DFT results

Within TM, Sc5In4Ge (P4/mmm) (+3% biaxial strain in the (110) plane) is found to have a calculated band-gap energy of 0.0 eV.